Simulation summary

rhombohedral BaSrPCl (R3m, No. 160) / GGA-PBEsol / modulus of rigidity (Hill average): 18.37 GPa / E_VRH: 46.30 GPa / elastic constant C11: 62.88 GPa / elastic constant C12: 20.81 GPa / elastic constant C13: 21.28 GPa
hexagonal YNb2B6 (P6/mmm, No. 191) / MACE-MPA-0 (machine-learned potential) / modulus of rigidity (Hill average): 199.8 GPa / E_VRH: 477.1 GPa / elastic constant C11: 508.3 GPa / elastic constant C12: 95.08 GPa / elastic constant C13: 162.8 GPa / elastic constant C33: 484.0 GPa
monoclinic GaB3P4 (Cm, No. 8) / LDA / modulus of rigidity (Hill average): 110.7 GPa / E_VRH: 264.0 GPa / largest normal-mode wavenumber at the simulation cell's Brillouin-zone center: 749.4 cm^-1 / BP–GaP mixing energy (P63mc endmembers as reference): 220.5 meV atom⁻¹ / isotropic Poisson ratio (VRH): 0.193 / H_V (empirical estimate): 16.71 GPa
cubic MgLaAuGa (F-43m, No. 216) / PET-OMat-S (machine-learned potential) / modulus of rigidity (Hill average): 11.19 GPa / E_VRH: 31.62 GPa / elastic constant C11: 82.07 GPa / elastic constant C12: 49.79 GPa / elastic constant C44: 8.72 GPa / isotropic Poisson ratio (VRH): 0.413
orthorhombic InGa2Sb3 (Imm2, No. 44) / AM05 / modulus of rigidity (Hill average): 27.72 GPa / E_VRH: 69.56 GPa / isotropic Poisson ratio (VRH): 0.255 / H_V (empirical estimate): 4.186 GPa / polycrystalline P-wave velocity: 3.908 km/s / aggregate shear-wave velocity V_S: 2.242 km/s
hexagonal AgAuI2 (P6_3/mmc, No. 194) / PET-OMAD-S (machine-learned potential) / modulus of rigidity (Hill average): 4.37 GPa / E_VRH: 12.42 GPa / elastic constant C11: 24.19 GPa / elastic constant C12: 16.75 GPa / elastic constant C13: 27.79 GPa / elastic constant C33: 103.7 GPa
tetragonal Mg5InAl (P4/mmm, No. 123) / GGA-PBEsol / modulus of rigidity (Hill average): 18.32 GPa / E_VRH: 47.70 GPa / elastic constant C11: 68.58 GPa / elastic constant C12: 17.78 GPa / elastic constant C13: 33.94 GPa / elastic constant C33: 52.53 GPa
tetragonal ZnHg4Se2Te3 (I-4m2, No. 119) / Stillinger-Weber (force field) / modulus of rigidity (Hill average): 16.63 GPa / E_VRH: 44.67 GPa / elastic constant C11: 72.24 GPa / elastic constant C12: 31.39 GPa / elastic constant C13: 38.69 GPa / elastic constant C33: 64.33 GPa
tetragonal Mg2TiCu (I4/mmm, No. 139) / PET-OMat-S (machine-learned potential) / modulus of rigidity (Hill average): 38.75 GPa / E_VRH: 97.35 GPa / elastic constant C11: 112.3 GPa / elastic constant C12: 36.25 GPa / elastic constant C13: 54.73 GPa / elastic constant C33: 83.66 GPa
orthorhombic Ga3BP3Bi (Amm2, No. 38) / GGA-PBEsol / modulus of rigidity (Hill average): 51.45 GPa / E_VRH: 127.3 GPa / isotropic Poisson ratio (VRH): 0.237 / polycrystalline P-wave velocity: 5.264 km/s / aggregate shear-wave velocity V_S: 3.090 km/s
orthorhombic SrGa2Se2Te2 (Cccm, No. 66) / GGA-PBEsol / modulus of rigidity (Hill average): 17.59 GPa / E_VRH: 44.14 GPa / isotropic Poisson ratio (VRH): 0.255 / polycrystalline P-wave velocity: 3.211 km/s / aggregate shear-wave velocity V_S: 1.842 km/s
tetragonal CsZn4P2As (P4/mmm, No. 123) / MACE-MPA-0+D3(BJ) (machine-learned potential) / modulus of rigidity (Hill average): 19.74 GPa / E_VRH: 50.59 GPa / elastic constant C11: 83.48 GPa / elastic constant C12: 21.27 GPa / elastic constant C13: 23.92 GPa / elastic constant C33: 50.44 GPa
cubic Y6Al2N (Fm-3m, No. 225) / SevenNet-l3i5 (machine-learned potential) / modulus of rigidity (Hill average): 19.06 GPa / E_VRH: 52.94 GPa / elastic constant C11: 94.72 GPa / elastic constant C12: 71.80 GPa / elastic constant C44: 26.79 GPa / isotropic Poisson ratio (VRH): 0.389
monoclinic Ag2YBiTe4 (P2/m, No. 10) / PET-OMat-S (machine-learned potential) / modulus of rigidity (Hill average): 14.82 GPa / E_VRH: 40.19 GPa / isotropic Poisson ratio (VRH): 0.356 / polycrystalline P-wave velocity: 3.045 km/s / aggregate shear-wave velocity V_S: 1.439 km/s / Debye temperature from elastic wave velocities: 155.7 K
tetragonal Sc3Pd2Mg (P4/mmm, No. 123) / PET-OMat-S (machine-learned potential) / modulus of rigidity (Hill average): 31.06 GPa / E_VRH: 81.80 GPa / elastic constant C11: 118.0 GPa / elastic constant C12: 71.16 GPa / elastic constant C13: 60.17 GPa / elastic constant C33: 77.39 GPa
Mg2Cd2HgTe5 (R3m) / PET-OMAD-S (machine-learned potential) / modulus of rigidity (Hill average): 10.64 GPa / E_VRH: 29.19 GPa / elastic constant C11: 56.52 GPa / elastic constant C12: 30.90 GPa / elastic constant C13: 27.37 GPa / elastic constant C33: 58.16 GPa
cubic TaIrTiAl (F-43m, No. 216) / MACE-MPA-0 (machine-learned potential) (remark: not the ground state) / modulus of rigidity (Hill average): 56.41 GPa / E_VRH: 155.9 GPa / elastic constant C11: 267.8 GPa / elastic constant C12: 195.4 GPa / elastic constant C44: 75.99 GPa / isotropic Poisson ratio (VRH): 0.382
trigonal ZrTi4NbN6 (P3m1, No. 156) / PET-OMAD-S (machine-learned potential) / modulus of rigidity (Hill average): 146.7 GPa / E_VRH: 370.9 GPa / elastic constant C11: 442.8 GPa / elastic constant C12: 143.9 GPa / elastic constant C13: 193.3 GPa / elastic constant C33: 407.7 GPa
monoclinic GaB3As2PSb (Cm, No. 8) / PET-OMat-S (machine-learned potential) / modulus of rigidity (Hill average): 70.80 GPa / E_VRH: 172.6 GPa / isotropic Poisson ratio (VRH): 0.219 / H_V (empirical estimate): 10.69 GPa / polycrystalline P-wave velocity: 6.256 km/s / aggregate shear-wave velocity V_S: 3.754 km/s
tetragonal Ni2CuZn5 (I4/mmm, No. 139) / MACE-MPA-0 (machine-learned potential) / modulus of rigidity (Hill average): 44.91 GPa / E_VRH: 119.5 GPa / elastic constant C11: 185.6 GPa / elastic constant C12: 55.56 GPa / elastic constant C13: 108.7 GPa / elastic constant C33: 137.2 GPa
TaRuFe4 (F-43m) / r²SCAN (remark: doubtful) / modulus of rigidity (Hill average): 100.9 GPa / E_VRH: 259.0 GPa / elastic constant C11: 322.9 GPa / elastic constant C12: 137.3 GPa / elastic constant C44: 106.7 GPa / isotropic Poisson ratio (VRH): 0.283
monoclinic Sn5SiC6 (Cm, No. 8) / PET-OMat-S (machine-learned potential) / modulus of rigidity (Hill average): 66.93 GPa / E_VRH: 166.8 GPa / largest normal-mode wavenumber at the simulation cell's Brillouin-zone center: 1009 cm^-1 / SiC–SnC mixing energy (Imm2 endmembers as reference): 71.15 meV atom⁻¹ / isotropic Poisson ratio (VRH): 0.246 / polycrystalline P-wave velocity: 5.693 km/s
Th2P2Se (P-3m1) / LDA+SOC / modulus of rigidity (Hill average): 28.04 GPa / E_VRH: 76.49 GPa / elastic constant C11: 131.7 GPa / elastic constant C12: 78.43 GPa / elastic constant C13: 84.27 GPa / elastic constant C33: 97.55 GPa
IrPd3Cu4 (P4/mmm) / MACE-MPA-0 (machine-learned potential) / modulus of rigidity (Hill average): 40.93 GPa / E_VRH: 112.5 GPa / elastic constant C11: 205.8 GPa / elastic constant C12: 96.48 GPa / elastic constant C13: 145.8 GPa / elastic constant C33: 154.0 GPa
monoclinic Na2Hf2O5 (C2/m, No. 12) / MACE-MPA-0 (machine-learned potential) / modulus of rigidity (Hill average): 22.43 GPa / E_VRH: 58.07 GPa / isotropic Poisson ratio (VRH): 0.294 / polycrystalline P-wave velocity: 3.799 km/s / aggregate shear-wave velocity V_S: 2.050 km/s / Debye temperature from elastic wave velocities: 266.6 K
AgInSiTe4 (I-4) / PET-OMat-S (machine-learned potential) / modulus of rigidity (Hill average): 14.17 GPa / E_VRH: 35.69 GPa / elastic constant C11: 34.77 GPa / elastic constant C12: 18.57 GPa / elastic constant C13: 18.80 GPa / elastic constant C33: 41.38 GPa
monoclinic GaSc2In2N5 (C2/m, No. 12) / PET-OMAD-S (machine-learned potential) / modulus of rigidity (Hill average): 108.9 GPa / E_VRH: 273.7 GPa / isotropic Poisson ratio (VRH): 0.257 / polycrystalline P-wave velocity: 7.055 km/s / aggregate shear-wave velocity V_S: 4.036 km/s / Debye temperature from elastic wave velocities: 593.0 K
orthorhombic Fe6CoNi3 (Amm2, No. 38) / EAM (force field) / modulus of rigidity (Hill average): 44.65 GPa / E_VRH: 120.6 GPa / largest normal-mode wavenumber at the simulation cell's Brillouin-zone center: 295.5 cm^-1 / isotropic Poisson ratio (VRH): 0.351 / polycrystalline P-wave velocity: 4.846 km/s / aggregate shear-wave velocity V_S: 2.322 km/s
monoclinic Sn2Pt2S3Se5 (Pm, No. 6) / rVV10 / modulus of rigidity (Hill average): 21.25 GPa / E_VRH: 53.75 GPa / isotropic Poisson ratio (VRH): 0.265 / hole conductivity effective mass (directional harmonic mean): 0.371 mₑ
tetragonal Hg5S4Se (I4/mmm, No. 139) / PET-OMAD-S (machine-learned potential) / modulus of rigidity (Hill average): 23.94 GPa / E_VRH: 64.95 GPa / elastic constant C11: 106.3 GPa / elastic constant C12: 63.17 GPa / elastic constant C13: 56.29 GPa / elastic constant C33: 115.3 GPa
tetragonal In2NAs (P-4m2, No. 115) / PET-OMAD-S (machine-learned potential) / modulus of rigidity (Hill average): 27.16 GPa / E_VRH: 73.53 GPa / elastic constant C11: 128.0 GPa / elastic constant C12: 57.74 GPa / elastic constant C13: 73.58 GPa / elastic constant C33: 93.43 GPa
K5H4F (R-3m) / SevenNet-0 (machine-learned potential) / modulus of rigidity (Hill average): 10.52 GPa / E_VRH: 27.08 GPa / elastic constant C11: 35.07 GPa / elastic constant C12: 14.98 GPa / elastic constant C13: 13.42 GPa / elastic constant C33: 36.67 GPa